## magnesium selenide (R3m)
vdW-DF-C09 results
volume: 26.5 Å³ per atom